Computed values

Task: estimate the r²SCAN+DMFT at 600 K with a fixed double counting result for Mn6AlGe (P4/mmm).
Answer: magnetic ions' share of the states at the poorer edge of the gap by DMFT, taken as 0 if there is no gap or a wide band sets it 0.00 % and mean lasting moment of the Mn atoms by DMFT 2.61 μB

Task: estimate the HSE06 hybrid DFT result for BaSb2O6 (P-31m).
Answer: calculated band gap 4.83 eV

Q: What does r2SCAN meta-GGA give for a (211) slab of ordered InSb0.5P0.5 (I-42d)?
A: The surface energy is 0.62 J/m2.

Q: What does r²SCAN+DMFT at 600 K, paramagnetic give for Ti4GaN2 (Cmcm)?
A: The mass enhancement by DMFT is 1.18, the electronic heat capacity coefficient γ by DMFT, per formula unit is 8.3 mJ/(mol K²), the instantaneous local moment by DMFT is 1.515 μB, the lasting local moment by DMFT is 0.09 μB and the paramagnet's gap by DMFT is 0.0 eV.

Task: estimate the r²SCAN+DMFT at 600 K with a fixed double counting result for intermetallic ZrNbCu (P4/nmm).
Answer: magnetic ions' share of the states at the poorer edge of the gap by DMFT, taken as 0 if there is no gap or a wide band sets it 0.00 %

Task: estimate the HSE06 hybrid DFT result for the scandium indium sulfide ScIn3S6 (R3).
Answer: calculated band gap 2.31 eV

Q: What does r²SCAN+rVV10 give for Cu3Hf3S8 (R-3m)?
A: The net magnetic moment is 0.00 μB/atom.

Q: What does r²SCAN+DMFT at 600 K with a fixed double counting give for TiNb5C4 (R-3m) (double counting: fixed, bands: r2scan, kelvin: 600)?
A: The magnetic ions' share of the states at the poorer edge of the gap by DMFT, taken as 0 if there is no gap or a wide band sets it is 0.00 %.

Task: estimate the r²SCAN, quasi-harmonic to first order result for ZnSO4 (I-4).
Answer: mean linear thermal expansion at 300 K by r2SCAN 8.5 10⁻⁶/K, mean Grüneisen parameter at 300 K by r2SCAN 0.25, thermal pressure coefficient at 300 K by r2SCAN 0.44 MPa/K, thermal expansion along a at 300 K by r2SCAN 23.8 10⁻⁶/K, thermal expansion along b at 300 K by r2SCAN 23.8 10⁻⁶/K and thermal expansion along c at 300 K by r2SCAN -22.3 10⁻⁶/K

Measurements on TaB (Cmcm) find a work function of 2.89 eV.
Q: What does r2SCAN meta-GGA give for a (010) slab of CrB-type TaB?
A: The work function is 4.82 eV.

Task: estimate the r²SCANh result for Pb3GeO5 (P2_1).
Answer: calculated least direct gap 3.49 eV, density 8.30 g/cm³ and energy above competing phases -2 meV/atom

Q: What does r2SCAN meta-GGA give for intermetallic LaZnIn (P6_3/mmc)?
A: The net magnetic moment is 0.00 μB/atom.